First-principles data

We ran DFT (PBEsol) on an O substitutional on F (site 3 of 4) in strontium yttrium fluoride (SrY₂F₈) (space group C2) (site fraction 1/24) and found that its net spin moment of the cell is 1 μB and its largest spin moment on one atom is 0.813 μB.